DFT results

| formula | space group | case | method | remark | result |
|---|---|---|---|---|---|
| cristobalite-like GeSe2 | I-42d, No. 122 | vanadium dopant on a Ge site | DD-RSH-CAM | - | distance from the V atom to its nearest neighbour, Se (charge 0) 2.33 Å; displacement of the V atom from the lattice site (charge 0) 0.01 Å; distance from the V atom to its nearest neighbour, Se (charge -1) 2.43 Å; displacement of the V atom from the lattice site (charge -1) 0.01 Å; distance from the V atom to its nearest neighbour, Se (charge -2) 2.54 Å; displacement of the V atom from the lattice site (charge -2) 0.26 Å |
| vanadium incorporated in place of hafnium in a single 1T-HfSe2 layer in vacuum | - | - | HSE06 | a carrier spreads over the cell; such sites, shapes and spins missed their lab check | distance from the V atom to its nearest neighbour, Se (charge 0) 2.62 Å; Bader charge of the V atom (charge 0) 1.47 e |